Computed values

Compound & Symmetry & System & Functional & Remark & Conduction-band effective mass [m₀] \\
\hline
MgZnO2 & P3m1 & - & GGA-PBEsol & - & 0.26 \\
Li2MnF6 & P42/mnm & -1.6% biaxial strain in the (001) plane & RPBE & doubtful & 7.60 \\
Al2Ga3InN6 & Cm, no. 8 & under uniaxial strain of -1% in the [010] direction & GGA-PBEsol & - & 0.19 \\
InAl4N5 & R-3m, no. 166 & - & r²SCAN & - & 0.53 \\
Zn2GaAl3O8 & Cm & -0.75% biaxial strain in the (001) plane & PBEsol+D3(BJ) & - & 0.29 \\
2H-AlP & - & - & r²SCAN+D4 & - & 0.32 \\
GeCrTe3 & - & sheet, +2.4% biaxial strain in its plane & GGA-PBE & - & 0.62 \\
Mg6S4SeTe & P3m1, no. 156 & - & GGA-PBEsol & - & 0.23 \\